Calculated properties

Compound; Case; Theory; Maximum Cl–Nb–Cl valence angle [degrees]
gaseous Nb(vinyl)Cl4⁻; doublet, anion of: tetrachloro(vinyl)niobium; ωB97X-D3(BJ); 178